First-principles data

r2SCAN meta-GGA run on Sr2AlO3H [I4mm], Cd_Al defect, site fraction 1/9 finished: a = 3.793 Å, cell parameter along the c axis = 12.96 Å, avg. dopant–NN distance (5 neighbors) = 2.167 Å, volume change per atom = 3.046 %
r2SCAN meta-GGA run on Pt3In intermetallic [C2/m] finished: a = 5.782 Å, lattice constant b = 5.782 Å, cell parameter along the c axis = 8.298 Å
r2SCAN meta-GGA run on full-Heusler Co2FeSi, Mg_Si defect, site fraction 1/8 finished: a = 5.613 Å, avg. dopant–NN distance (8 neighbors) = 2.498 Å, volume change per atom = 0.842 %
DFT (PBEsol) run on Sc4Co3Ga intermetallic [P4/mmm] finished: a = 3.114 Å, cell parameter along the c axis = 12.77 Å
r2SCAN meta-GGA run on FeIr6Pt intermetallic [P4/mmm] finished: a = 3.844 Å, cell parameter along the c axis = 7.652 Å
r2SCAN meta-GGA run on TiSiC2 [P-4m2] finished: a = 3.189 Å, cell parameter along the c axis = 4.617 Å
r2SCAN meta-GGA run on copper indium telluride CuInTe2 [I-42d], Bi_Te defect, doped with 5% bismuth finished: a = 6.238 Å, cell parameter along the c axis = 12.49 Å, avg. dopant–NN distance (4 neighbors) = 2.736 Å, volume change per atom = 0.205 %
r2SCAN meta-GGA run on W2Mo7Pt3 intermetallic [Pm] finished: a = 5.598 Å, lattice constant b = 3.939 Å, cell parameter along the c axis = 8.844 Å
r2SCAN meta-GGA run on Pt2Sn3 intermetallic [P63/mmc], Pb_Pt defect, doped with 25% lead finished: a = 4.359 Å, cell parameter along the c axis = 14.78 Å, avg. dopant–NN distance (8 neighbors) = 3.360 Å, volume change per atom = 12.65 %
HSE06 hybrid DFT run on barium gallium oxide BaGa2O4 [Ama2] finished: a = 8.896 Å, lattice constant b = 9.300 Å, cell parameter along the c axis = 5.373 Å
r2SCAN meta-GGA run on Ra2CuPoO6 [Fm-3m], Br_Po defect, site fraction 1/4 finished: a = 8.338 Å, avg. dopant–NN distance (6 neighbors) = 1.825 Å, volume change per atom = -1.406 %
r2SCAN meta-GGA run on Sc4Pd2CuGa intermetallic [R-3m], Al_Ga defect, site fraction 1/4 finished: a = 4.665 Å, cell parameter along the c axis = 22.87 Å, avg. dopant–NN distance (14 neighbors) = 3.034 Å, volume change per atom = 0.252 %
r2SCAN meta-GGA run on Al3PAs2 [C2] finished: a = 12.54 Å, lattice constant b = 5.607 Å, cell parameter along the c axis = 7.938 Å
r2SCAN meta-GGA run on scandium zinc tin nitride Sc2ZnSnN4 [Pm], Mg_Zn defect, site fraction 1/4 finished: a = 5.318 Å, lattice constant b = 3.474 Å, cell parameter along the c axis = 6.052 Å, avg. dopant–NN distance (4 neighbors) = 2.113 Å, volume change per atom = 0.264 %
r2SCAN meta-GGA run on barium lanthanum selenide BaLa2Se3 [P-3m1], Cl_Se defect (next to 3 Ba and 3 La), site fraction 1/12 finished: a = 4.397 Å, cell parameter along the c axis = 10.94 Å, avg. dopant–NN distance (6 neighbors) = 3.224 Å, volume change per atom = -0.711 %
r2SCAN meta-GGA run on tantalum niobium molybdenum carbide Ta5Nb2MoC8 [C2/m], Bi_Ta defect (site 1 of 4), site fraction 1/10 finished: a = 11.00 Å, lattice constant b = 6.360 Å, cell parameter along the c axis = 6.362 Å, avg. dopant–NN distance (6 neighbors) = 2.356 Å, volume change per atom = 2.865 %